First-principles data

r2SCAN meta-GGA run on Ag₃SiP₇ (space group P2₁/m) finished: average volume per atom = 19 Å³/atom
r2SCAN meta-GGA run on Ca3LaPd2 (space group Pmc21) finished: real permittivity ε′ at 633 nm = -8.0, imaginary part of the relative permittivity at 633 nm = 9.5